Calculated properties

When cubic nickel zinc nitride (Ni₃ZnN) in Pm3̄m, no. 221 is calculated with r²SCAN, the reflectance (450 nm) is 32 %, the reflectance (550 nm) is 39 %, the reflectance (633 nm) is 45 % and the reflectance (650 nm) is 45 %.
We ran r²SCAN+rVV10 on C6H9N15O4 in P-1 and found that its hole mass (along a) is 2.2 m_e.
When orthorhombic CaAg intermetallic in Cmcm, no. 63 is calculated with r²SCAN, the permittivity at 633 nm (ε1) is -11 and the permittivity at 633 nm (ε2) is 9.5.
When Fe3Pd4Cu in I4/mmm is calculated with r²SCAN, the plasma frequency is 5.64 eV, the rms Fermi velocity is 5.25 ×10⁵ m/s, the resistivity times mean free path is 11.8 ×10⁻¹⁶ Ω m², the lowest plasma frequency is 5.51 eV, the highest plasma frequency is 5.89 eV and the resistivity times mean free path along best axis is 11.7 ×10⁻¹⁶ Ω m².
We ran r²SCAN on CuCd2F8 in C2/m and found that its mean Bader basin volume (Cu) is 6.5 Å³, its mean Bader basin volume (Cd) is 13.1 Å³ and its mean Bader basin volume (F) is 12.9 Å³.
We ran r²SCAN on Mg2Pt9Ge in P4/mmm and found that its interband ε2 (3 eV) is 17 and its interband ε2 (5 eV) is 6.4.
We ran r²SCAN on orthorhombic Zr₃Ag intermetallic in Imm2, no. 44 and found that its interband ε2 (3 eV) is 15 and its interband ε2 (5 eV) is 5.9.
When CaAu3In3 in Pmmn is calculated with r²SCAN, the unscreened plasma energy of free electrons is 4.98 eV, the least unscreened plasma energy over polarisations is 4.50 eV, the lowest plasmon is 10.22 eV, the plasmonic quality −ε1/ε2 at 633 nm is 0.95, the sunlight absorbed by an opaque piece is 29 % and the daylight through a 10 nm film is 28 %.